Computed values

| compound | case | theory | remark | average effective coordination number (ECN) of aluminum atoms | average Al–ligand distance in the first coordination shell [angstrom] | average atoms-in-molecules (AIM) charge on aluminum [e] | ⟨N_cat⟩ of F | average F–ligand distance in the first coordination shell [angstrom] | average atoms-in-molecules (AIM) charge on fluorine [e] |
|---|---|---|---|---|---|---|---|---|---|
| substrate-free HfO2 film with a thickness of 6 cation layers, cut parallel to the (100) plane of the polar Pca21 crystal | polar axis c, 1×2 cell, bare, doped with 1 Al for Hf and 1 F for O per 51 Å² cell, dopants in the middle layers | r2SCAN+rVV10 | not checked against measurements; the doped film is only metastable | 4.7 | 1.841 | 2.51 | 3 | 2.180 | -0.85 |